Compound & Symmetry & Theory & Energy change on hydrogen adsorption using the HSE06 hybrid functional with Grimme's D4 dispersion [eV] & Energy change on nitrogen adsorption using the HSE06 hybrid functional with Grimme's D4 dispersion [eV] & Difference in adsorption energies ΔE_ads(H) − ΔE_ads(N) from D4-corrected HSE06 [eV] \\
\hline
(101)-oriented Ga4Ti2Zr surface & I4/mmm & the study of adsorption in HSE06+D4 (starting from r²SCAN's structures) & -0.65 & -1.33 & 0.68 \\